Simulation summary

- LaYSc2O6 (Pmn2_1, orthorhombic): HSE06 lattice constant a 7.994 Å, lattice constant b 5.754 Å, lattice constant c 5.541 Å
- double perovskite Sr2AlTaO6 (Fm-3m), Bi substituting for Ta, 1 in 4: PBEsol lattice constant a 7.806 Å, mean distance from the doped site to its 6 nearest neighbours 2.069 Å, change in volume per atom 1.416 %